First-principles data

Formula, Symmetry, System, Functional, Remark, Result
aluminum nitride (AlN), -, "chlorine interstitial, charge +1", HSE06 (partly with r2SCAN force constants) + T-matrix, not checked against measurements; the defect's scattering is probably a little low; a weak resonance can come from the cell's size, resonant phonon-scattering frequency 4.1 THz
clean TiN(100) surface, -, "reaction RuO4 → RuO3* + O* at a full inhibitor layer of trichloro(propyl)silane (bound by Si(nPr)Cl3 → SiC3H7Cl2* + Cl*; 1.7 per nm²), 1.78 nm² cell, gas at 10 Pa", transition-state theory on optB88-vdW//r2SCAN+rVV10, not checked against measurements; its electronic state is in doubt; with estimated vibrations, "Arrhenius activation energy of the reaction from the adsorbed state (250 °C) 1.62 eV; log10 of the rate constant of the reaction from the adsorbed state in s⁻¹ (250 °C) -2.4; log10 of the forward rate per site in s⁻¹, ignoring the reverse reaction (250 °C) -2.4"
reaction AlH(SH)(g) + e⁻ → Al(SH)⁻(g) + H(g), -, -, PBE0-D3(BJ)//ωB97X-D3(BJ), not checked against measurements, thermochemical threshold energy at 0 K 1.39 eV
dipolar dissociation (DD) channel e⁻ + TaCl₃(OH) → [OH]⁻ + [TaCl₃]⁺ + e⁻ (gas phase), -, -, B2GP-PLYP-D3(BJ)//ωB97X-D3(BJ), not checked against measurements, thermochemical threshold energy at 0 K 10.68 eV
the reaction Mo(CH2CHCH2)4* + O* → Mo(CH2CHCH2)3* + CH2CH(CH2)O* on Mo(110), -, -, harmonic transition-state theory on RPBE//rev-vdW-DF2, "only an estimate, as no saddle converged", "log10 of the forward rate constant in s⁻¹ (200 °C, per site at unit coverages) -15.5; log10 of the forward rate constant in s⁻¹ (300 °C, per site at unit coverages) -10.8; log10 of the forward rate constant in s⁻¹ (400 °C, per site at unit coverages) -7.5; log10 of the backward rate constant in s⁻¹ (300 °C, per site at unit coverages) -23.9"
bare Co(0001), -, "surface Co atom (bonded to 9 Co, and to C of the adsorbate; 0.1 Å above the adsorbate-free surface's top heavy atom; one of 2 alike) beside reacted RuCp2 (split into C10H9Ru (on Co) and H (on Co)), coverage 1.19 per nm²", r2SCAN+rVV10, other products may be lower, shortest bond length Co-Co 2.41 Å; longest bond length Co-Co 2.50 Å; bond length Co-C (to the adsorbate) 2.33 Å
alpha-quartz silica, P3₂21, "hydrogen–vacancy complex (Hᵢ–v(O)), charge -1, atom: O with 2 Si at 1.59 to 1.77 Å, 2.4 Å from the defect", r2SCAN ΔSCF, such values missed their lab check, core-level O 1s binding-energy shift (relative to the perfect crystal) -2.48 eV; initial-state part of the O 1s shift (relative to the perfect crystal) -2.06 eV; final-state (screening) part of the O 1s shift (relative to the perfect crystal) -0.42 eV
bare monoclinic HfO2(-111), -, "ordered monolayer of the phosphonic acid C4H11O3P (R-PO(OH)2 → RPO3H* + H*, R = butyl, H* on a surface anion), 4.58 molecules per nm², 2 per cell", optB88-vdW on rev-vdW-DF2 geometries, "not checked against measurements; a proton has passed between the heads, so the equation gives their average form", "reaction energy per molecule (from the uncoated surface and the gas, negative if favourable) -3.23 eV"